DFT results

At the r²SCAN+rVV10 level, In2SiSe5 (space group P21/c) shows a volume of 28.7 Å³/atom.
At the r²SCAN+U+rVV10 level, BiGa3O6 (space group P212121) (no spin) shows a theoretical bandgap of 3.64 eV.
At the r²SCAN+rVV10 level, rhombohedral VScAsSe2 (space group R-3m) shows a volume of 21.3 Å³/atom.
At the r²SCAN+U+rVV10 level, rhombohedral Ni3BiO6 (space group R-3) shows a net magnetic moment μ of 0.10 μ_B/atom.
According to r²SCAN+U, tetragonal WNbCrO6 (space group P4_2nm) has a net magnetic moment μ of 0.00 μ_B/atom.
According to r²SCAN, a (11-20)-oriented surface of rhombohedral CoFe2Mn2 (space group R3m) has a work function of 4.55 eV.
According to r²SCAN, AlGe5 (space group C2/m) has a net magnetic moment μ of 0.00 μ_B/atom.
According to r²SCAN, monoclinic Al2Si2O7 (space group C2/m) has a ρ_calc of 3.43 g/cm³, an energy relative to the most stable decomposition products of 81 meV/atom and an atomization energy per atom of 6.38 eV atom⁻¹. Measurements on Al2Si2O7 (metakaolinite) find a density of 2.6 g/cm³ (298 K).
According to r²SCAN+rVV10, monoclinic VInTe3 (space group C2/m) has a ρ_calc of 6.01 g/cm³, an energy relative to the most stable decomposition products of 94 meV/atom, an atomization energy per atom of 3.43 eV atom⁻¹ and a Fermi-level density of states of 0.33 per eV per atom.
According to r²SCAN, triclinic CaGe2Bi2 (space group P-1) has a ρ_calc of 7.05 g/cm³, an energy relative to the most stable decomposition products of 58 meV/atom, an atomization energy per atom of 3.20 eV atom⁻¹ and a Fermi-level density of states of 0.18 per eV per atom.
At the r²SCAN+U level, tetragonal MoTiCrO6 (space group P4_2nm) shows a maximum local magnetic moment of 2.41 Bohr magnetons, a Js of 0.49 T and a magnetic energy difference ΔE = E_other − EFM (lowest-energy other order) of 12.3 meV per magnetic atom.
According to r²SCAN, hexagonal Cr2La2B3 (space group P6/mmm) has a ρ_calc of 5.81 g/cm³, an atomization energy per atom of 4.97 eV atom⁻¹ and a Fermi-level density of states of 0.411 per eV per atom.
At the r²SCAN level, Ba2CuO2(BO3) (space group Pnma) (no spin) shows a volume of 16.0 Å³/atom.
According to HSE06, rhombohedral OsGaSr2O6 (space group R-3) has a volume of 11.9 Å³/atom.
At the r²SCAN level, orthorhombic AlPtMn2 (space group Pmmn) shows a maximum local magnetic moment of 3.72 Bohr magnetons, a Js of 0.00 T, an unsigned degree of spin polarisation at EF of 0.00 % and a magnetic energy difference ΔE = E_other − EFM (lowest-energy other order) of -130 meV per magnetic atom.
According to r²SCAN+rVV10, GeSeS3 (space group Cmcm) has a volume of 26.1 Å³/atom.
According to r²SCAN+U+rVV10, triclinic Ni2Bi2O5 (space group P-1) has a theoretical bandgap of 1.52 eV.
At the r²SCAN+U level, orthorhombic Ti2Li2K3F11 (space group Pmma) (remark: the magnetic order is undecided) shows a net magnetic moment μ of 0.06 μ_B/atom.
At the r²SCAN+rVV10 level, tetragonal PtBiS3 (space group P4/nmm) shows a ρ_calc of 8.54 g/cm³, an energy relative to the most stable decomposition products of 360 meV/atom, an atomization energy per atom of 3.68 eV atom⁻¹ and a Fermi-level density of states of 0.35 per eV per atom.
At the HSE06 level, tetragonal ordered PtSe0.5S0.5 (space group P-4m2) shows a net magnetic moment μ of 0.00 μ_B/atom.
According to r²SCAN+DMFT at 600 K with a fixed double counting, tetragonal Mn2CaSi2 (space group I4/mmm) (double counting: fixed, kelvin: 600) has a share of the density of states projected onto magnetic ions at the poorer gap edge in dynamical mean-field theory (0 if there is no gap or a wide band sets it) of 0.00 %.
According to r²SCAN, orthorhombic Ga2Ni3Ge (space group Pnma) has an E_f of -0.34 eV atom⁻¹.
At the r²SCAN level, monoclinic Hf3GaN5 (space group C2/m) shows an E_f of -1.52 eV atom⁻¹.
According to r²SCAN, ClF6 (space group Im-3m) has a volume of 14.2 Å³/atom.
At the r²SCAN level, Zr7N8 (space group Cmcm) shows an E_f of -1.88 eV atom⁻¹.
At the AFQMC on cohesion (against r²SCAN) level, monoclinic NbZrO3N (space group P2_1) shows an AFQMC correction to the cohesive energy of 0.15 eV atom⁻¹.
At the r²SCAN level, trigonal Ga3LaN4 (space group P3_121) (treated as non-magnetic) shows a volume of 13.0 Å³/atom.
According to r²SCAN+U, rhombohedral VSn2MgO6 (space group R-3) has a volume of 11.5 Å³/atom.
According to r²SCAN, hexagonal Pd4Co3B3 (space group P6_3mc) has a ρ_calc of 9.60 g/cm³, an atomization energy per atom of 5.02 eV atom⁻¹ and a Fermi-level density of states of 0.326 per eV per atom.
According to HSE06, orthorhombic BeLi2F4 (space group Pnma) has a theoretical bandgap of 11.05 eV.
At the r²SCAN+U level, tetragonal Ni2BaO3 (space group I4_1/amd) shows a shear modulus of elasticity of 40 GPa and an E-modulus of 109 GPa.
According to HSE06, rhombohedral YLa3O6 (space group R-3) has a theoretical bandgap of 5.38 eV.